Calculated properties

In-Ga-Zn oxide (amorphous, 5:1:6 metal atomic ratio), Zn atom (bonded to 4 O at 1.95 to 2.06 Å), melt-quench model no. 3, without defects by r2SCAN with semicore states (remark: such values missed their lab check; a learned potential made the glass) => quadrupole coupling C_Q of ⁶⁷Zn -19.7 MHz
amorphous InGaZnO4 quenched at 270 K/ps, Zn atom (bonded to 3 O and 1 H; to 4 O without the defect; 1.76 Å from the defect) at an O vacancy holding one H (charge -1; as H on metal; the missing O was bonded to 1 In, 1 Ga and 2 Zn; nearest metals Zn at 1.8 Å, In at 2.0 Å, Ga at 2.2 Å, Zn at 2.3 Å and In at 3.4 Å) by HSE06 on r2SCAN geometries (remark: such values missed their lab check; a learned potential made the glass; it may ionize in a larger cell; metals trap two of the electrons, and in HSE06 such forms are almost never as stable as charge +1; includes a lasting rearrangement of the glass) => quadrupole coupling C_Q of ⁶⁷Zn 18.7 MHz
amorphous In-Ga-Zn oxide (In:Ga:Zn = 3:1:2), Zn atom (bonded to 4 O; 2.92 Å from the defect) at interstitial H (charge -1; as a hydroxyl; nearest metals Zn at 2.5 Å, Ga at 2.6 Å, Zn at 2.6 Å, Zn at 2.6 Å and In at 2.7 Å) by HSE06 on r2SCAN geometries (remark: such values missed their lab check; a learned potential made the glass; it may ionize in a larger cell; metals trap two of the electrons, and in HSE06 such forms are almost never as stable as charge +1; includes a lasting rearrangement of the glass) => quadrupole coupling C_Q of ⁶⁷Zn 27.9 MHz
In-Ga-Zn oxide (amorphous, 2:1:1 metal atomic ratio), Zn atom (bonded to 5 O at 2.01 to 2.13 Å), melt-quench model no. 1, without defects by DFT (r2SCAN) (remark: such values missed their lab check; a learned potential made the glass) => quadrupole coupling C_Q of ⁶⁷Zn -12.4 MHz, field-gradient asymmetry η 0.66
amorphous In-Zn-O with In:Zn = 1:2, Zn atom (bonded to 4 O; 2.65 Å from the defect) at interstitial H (charge -1; as H on metal; nearest metals Zn at 1.6 Å, In at 1.9 Å, Zn at 2.7 Å, Zn at 2.8 Å and Zn at 2.8 Å) by HSE06 on r2SCAN geometries (remark: such values missed their lab check; a learned potential made the glass; the structure isn't a minimum in HSE06; usually not the lowest form at this charge) => quadrupole coupling C_Q of ⁶⁷Zn 17.0 MHz
amorphous In-Zn oxide (In:Zn = 1:5), Zn atom (bonded to 4 O; 3.11 Å from the defect) at an O vacancy holding one H (charge +1; as H on metal; the missing O was bonded to 4 Zn; nearest metals Zn at 1.8 Å, Zn at 1.8 Å, Zn at 2.4 Å, Zn at 2.9 Å and Zn at 3.1 Å) by HSE06 on r2SCAN geometries (remark: such values missed their lab check; a learned potential made the glass) => quadrupole coupling C_Q of ⁶⁷Zn 12.4 MHz
In-Ga-Zn oxide (amorphous, 1:3:6 metal atomic ratio), Zn atom (bonded to 4 O; to 6 O without the defect; 3.92 Å from the defect) at an O vacancy (charge 0; the missing O was bonded to 1 Ga and 3 Zn; nearest metals Zn at 1.5 Å, Zn at 1.6 Å, Zn at 1.9 Å, Ga at 2.6 Å and Zn at 3.1 Å) by DFT (r2SCAN) (remark: such values missed their lab check; a learned potential made the glass; includes a lasting rearrangement of the glass) => quadrupole coupling C_Q of ⁶⁷Zn 23.0 MHz, field-gradient asymmetry η 0.34
In-Ga-Zn oxide (amorphous, 1:3:2 metal atomic ratio), Zn atom (bonded to 4 O; 3.21 Å from the defect) at an O vacancy (charge +2; the missing O was bonded to 2 In and 2 Zn; nearest metals In at 2.0 Å, In at 2.2 Å, Zn at 2.7 Å, Zn at 3.2 Å and Zn at 3.7 Å) by LAK on r2SCAN geometries (remark: such values missed their lab check; a learned potential made the glass) => quadrupole coupling C_Q of ⁶⁷Zn 31.2 MHz
amorphous In-Zn oxide (In:Zn = 1:3), Zn atom (bonded to 4 O; 3.56 Å from the defect) at an O vacancy (charge +2; the missing O was bonded to 1 In and 3 Zn; nearest metals In at 2.1 Å, Zn at 2.3 Å, Zn at 2.7 Å, Zn at 3.1 Å and Zn at 3.2 Å) by HSE06 on r2SCAN geometries (remark: such values missed their lab check; a learned potential made the glass) => quadrupole coupling C_Q of ⁶⁷Zn 11.1 MHz
amorphous Ga-Zn-O with Ga:Zn = 1:1, Zn atom (bonded to 5 O at 1.97 to 2.24 Å), melt-quench model no. 2, without defects by r2SCAN with semicore states (remark: such values missed their lab check; a learned potential made the glass) => quadrupole coupling C_Q of ⁶⁷Zn 24.5 MHz
amorphous In-Ga-Zn oxide (In:Ga:Zn = 1:1:4), Zn atom (bonded to 4 O; 2.43 Å from the defect) at an O vacancy holding one H (charge -1; as H on metal; the missing O was bonded to 1 In, 1 Ga and 2 Zn; nearest metals Zn at 1.6 Å, In at 1.6 Å, Zn at 2.1 Å, Zn at 2.4 Å and Ga at 2.9 Å) by HSE06 on r2SCAN geometries (remark: such values missed their lab check; a learned potential made the glass; it may ionize in a larger cell; metals trap two of the electrons, and in HSE06 such forms are almost never as stable as charge +1) => quadrupole coupling C_Q of ⁶⁷Zn 32.1 MHz
In-Ga-Zn oxide (amorphous, 2:1:2 metal atomic ratio), Zn atom (bonded to 4 O; 3.33 Å from the defect) at interstitial H (charge -1; as a hydroxyl; nearest metals In at 2.6 Å, In at 2.6 Å, Zn at 2.7 Å, Zn at 2.8 Å and Zn at 3.0 Å) by HSE06 on r2SCAN geometries (remark: such values missed their lab check; a learned potential made the glass; it may ionize in a larger cell; metals trap two of the electrons, and in HSE06 such forms are almost never as stable as charge +1; includes a lasting rearrangement of the glass) => quadrupole coupling C_Q of ⁶⁷Zn 27.6 MHz
In-Ga-Zn oxide (amorphous, 3:1:1 metal atomic ratio), Zn atom (bonded to 4 O; 2.71 Å from the defect) at an O vacancy (charge +2; the missing O was bonded to 2 In and 2 Zn; nearest metals Zn at 2.2 Å, In at 2.4 Å, In at 2.5 Å, Zn at 2.7 Å and Ga at 3.4 Å) by HSE06 on r2SCAN geometries (remark: such values missed their lab check; a learned potential made the glass) => quadrupole coupling C_Q of ⁶⁷Zn 27.7 MHz
In-Ga-Zn oxide (amorphous, 2:1:3 metal atomic ratio), Zn atom (bonded to 4 O; to 5 O without the defect; 2.02 Å from the defect) at an O vacancy (charge 0; the missing O was bonded to 1 In, 2 Ga and 1 Zn; nearest metals Ga at 1.5 Å, In at 1.9 Å, Zn at 2.0 Å, Ga at 2.4 Å and In at 3.2 Å) by HSE06 on r2SCAN geometries (remark: such values missed their lab check; a learned potential made the glass) => quadrupole coupling C_Q of ⁶⁷Zn 13.7 MHz
amorphous In-Zn-O with In:Zn = 1:1, Zn atom (bonded to 4 O; 2.77 Å from the defect) at an O vacancy holding two H (charge 0; as two H on metals; the missing O was bonded to 3 In and 1 Zn; nearest metals Zn at 1.9 Å, In at 2.1 Å, In at 2.2 Å, In at 2.7 Å and Zn at 3.2 Å) by LAK on r2SCAN geometries (remark: such values missed their lab check; a learned potential made the glass) => quadrupole coupling C_Q of ⁶⁷Zn -18.2 MHz
In-Ga-Zn oxide (amorphous, 2:2:1 metal atomic ratio), Zn atom (neighbours O at 1.95, 1.98, 2.02 and 2.10 Å; nearest metal Ga at 2.97 Å; 3.84 Å from the defect) at interstitial H (charge +1; as a hydroxyl; nearest metals Ga at 2.4 Å, In at 2.5 Å, Ga at 2.5 Å, Zn at 2.6 Å and Ga at 2.9 Å) by DFT (r2SCAN) (remark: such values missed their lab check; a learned potential made the glass) => quadrupole coupling C_Q of ⁶⁷Zn 26.7 MHz, field-gradient asymmetry η 0.70
In-Ga-Zn oxide (amorphous, 1:2:1 metal atomic ratio), Zn atom (bonded to 4 O at 1.94 to 2.06 Å), melt-quench model no. 2, without defects by HSE06 on r2SCAN geometries (remark: such values missed their lab check; a learned potential made the glass) => quadrupole coupling C_Q of ⁶⁷Zn -19.1 MHz
amorphous In-Ga-Zn oxide (In:Ga:Zn = 1:1:2), Zn atom (bonded to 4 O; 2.41 Å from the defect) at an O vacancy (charge +2; the missing O was bonded to 2 In and 2 Zn; nearest metals In at 2.0 Å, Zn at 2.4 Å, In at 2.5 Å, Zn at 3.2 Å and Zn at 3.3 Å) by HSE06 on r2SCAN geometries (remark: such values missed their lab check; a learned potential made the glass; includes a lasting rearrangement of the glass) => quadrupole coupling C_Q of ⁶⁷Zn -27.9 MHz
amorphous In-Zn-O with In:Zn = 2:1, Zn atom (bonded to 5 O; 3.92 Å from the defect) at an O vacancy (charge +2; the missing O was bonded to 1 In and 3 Zn; nearest metals Zn at 2.0 Å, Zn at 2.0 Å, Zn at 2.3 Å, In at 2.7 Å and In at 3.3 Å) by HSE06 on r2SCAN geometries (remark: such values missed their lab check; a learned potential made the glass) => quadrupole coupling C_Q of ⁶⁷Zn 8.3 MHz
amorphous In-Ga-Zn oxide (In:Ga:Zn = 4:2:3), Zn atom (bonded to 4 O; 3.75 Å from the defect) at interstitial H (charge +1; as a hydroxyl; nearest metals In at 2.6 Å, In at 2.6 Å, In at 2.7 Å, Ga at 2.8 Å and In at 3.0 Å) by HSE06 on r2SCAN geometries (remark: such values missed their lab check; a learned potential made the glass) => quadrupole coupling C_Q of ⁶⁷Zn -33.1 MHz
amorphous Ga-Zn-O with Ga:Zn = 1:5, Zn atom (bonded to 4 O; 2.66 Å from the defect) at interstitial H (charge +1; as a hydroxyl; nearest metals Zn at 2.6 Å, Zn at 2.7 Å, Zn at 2.8 Å, Zn at 3.0 Å and Zn at 3.0 Å) by LAK on r2SCAN geometries (remark: such values missed their lab check; a learned potential made the glass; includes a lasting rearrangement of the glass) => quadrupole coupling C_Q of ⁶⁷Zn 17.5 MHz